DFT results

| formula | theory | remark | result |
|---|---|---|---|
| Tb deposited on AlGaSb₂(110) | r2SCAN | - | specific interfacial energy -2.21 J m⁻² |
| cubic Ti₂C(111)/trigonal HfS₂(0001) | r2SCAN+rVV10 with HSE06 band edges | this method failed a lab check: a barrier's change between two metals on one substrate | Schottky barrier height for electrons 0.27 eV; Schottky barrier height for holes 1.58 eV |
| amorphous Ta₀.₉Hf₀.₁O₂.₄₅/Ge | r2SCAN | a learned potential made the glass; this method failed its lab check | mass density of the insulator 7.038 g/cm3; high-frequency dielectric constant of the insulator 3.941 |
| tetragonal CuInTe₂(110) with an orthorhombic ZrSi₂(001) overlayer | r2SCAN+rVV10 | - | shortest distance across the interface 2.22 Å; interface dipole Δ -0.18 eV |
| Pd/amorphous SiO₂ gate stack | r2SCAN | a learned potential made the glass | effective work function 4.822 eV; work function of the separated electrode 4.945 eV; W_sep (unrelaxed) 0.478 J m⁻² |
| tetragonal MgSiAs₂(001) with a rhombohedral Ni₃Se₂(101̄1) overlayer | r2SCAN+rVV10 | this method failed a lab check: work of separation | work of interfacial separation 1.27 J m⁻² |
| hexagonal Na₃Sb(101̄1) with an orthorhombic WP₂(010) overlayer | r2SCAN+rVV10 | - | shortest distance across the interface 2.62 Å; interface dipole Δ 2.55 eV |
| cubic GaAs(110)/cubic SiGe(110) heterostructure, fit 2 | HSE06 | this method missed its lab check | barrier height for holes going from GaAs to SiGe -0.34 eV; barrier height for electrons going from SiGe to GaAs -0.03 eV |
| YIr deposited on 3C-SiC(110) | r2SCAN | - | specific interfacial energy 1.65 J m⁻² |
| RuTi/amorphous SiO₂ gate stack | r2SCAN with HSE06 band edges | a learned potential made the glass; doubtful | Schottky barrier height for holes 5.293 eV |
| cubic Cu(100)/TiO₂(112) [I4₁/amd] | r2SCAN+rVV10 with HSE06 band edges | this method failed a lab check: a barrier's change between two metals on one substrate | Schottky barrier height for electrons 0.22 eV; Schottky barrier height for holes 3.37 eV |
| monolayer WSi2N4 on Ti(10-10) | r2SCAN+rVV10 with HSE06 band edges | the sheet didn't stay whole; this method failed a lab check: a barrier's change between two contacts, against spectra | Schottky barrier height for electrons 0.231 eV; Schottky barrier height for holes 2.463 eV |